VTe3 in P21/m by r2SCAN+rVV10 -> first-neighbor distance r(Te–Te) 2.73 Å, shortest V–Te bond length 2.78 Å
La2MgIn in Pmmm by DFT-r2SCAN -> shortest La–In bond length 3.42 Å, shortest La–Mg bond length 3.52 Å
Ga3Ba2Te6O16F5 in P4/mbm, No. 127 by DFT-r2SCAN -> shortest Ga–F bond length 1.88 Å, shortest Te–O bond length 1.88 Å, shortest Ga–O bond length 1.91 Å, shortest Te–F bond length 2.51 Å, shortest Ba–F bond length 2.63 Å
UScSe4 in P2/m, No. 10 by r2SCAN+rVV10 -> shortest Sc–Se bond length 2.70 Å, shortest U–Se bond length 2.71 Å
FeK2Se2 in Ibam, No. 72 by r2SCAN+rVV10 -> shortest Fe–Se bond length 2.47 Å, shortest K–Se bond length 3.28 Å
FeRb3Br5 in Ibam, No. 72 by r2SCAN+U+rVV10 -> shortest Fe–Br bond length 2.44 Å, shortest Rb–Br bond length 3.35 Å
HfMn4Al in F-43m by DFT-r2SCAN -> first-neighbor distance r(Mn–Mn) 2.45 Å, shortest Mn–Al bond length 2.90 Å, shortest Hf–Mn bond length 2.91 Å
PaCsTe2Cl in P2_1/m, No. 11 by r2SCAN+rVV10 -> shortest Pa–Cl bond length 2.61 Å, shortest Pa–Te bond length 3.03 Å, shortest Cs–Cl bond length 3.38 Å
IrB in Cmcm by DFT-r2SCAN -> shortest Ir–B bond length 2.10 Å
SnZnCa2 in Amm2, No. 38 by DFT-r2SCAN -> shortest Zn–Sn bond length 2.71 Å, shortest Ca–Sn bond length 3.28 Å, shortest Ca–Zn bond length 3.28 Å
CuGdKO3 in C2/m, No. 12 by r2SCAN+U -> shortest Cu–O bond length 1.92 Å, shortest Gd–O bond length 2.30 Å, shortest K–O bond length 2.65 Å
Zn10Ni2Sc in Cmcm, No. 63 by DFT-r2SCAN -> shortest Ni–Zn bond length 2.44 Å, shortest Sc–Zn bond length 2.94 Å
CsHgRuBr6 in C2 by r2SCAN+rVV10 -> shortest Ru–Br bond length 2.47 Å, shortest Hg–Br bond length 2.77 Å, shortest Cs–Br bond length 3.52 Å
Sn3PtLa2 in Pmm2, No. 25 by DFT-r2SCAN -> shortest Pt–Sn bond length 2.62 Å, first-neighbor distance r(Sn–Sn) 2.81 Å, shortest La–Pt bond length 3.22 Å, shortest La–Sn bond length 3.31 Å
LuAP in Cmcm, No. 63 by DFT-r2SCAN -> shortest Al–O bond length 1.74 Å, shortest Lu–O bond length 2.19 Å
Sn3Pd4Mg in I4/mmm, No. 139 by DFT-r2SCAN -> shortest Mg–Pd bond length 2.79 Å, shortest Pd–Sn bond length 2.79 Å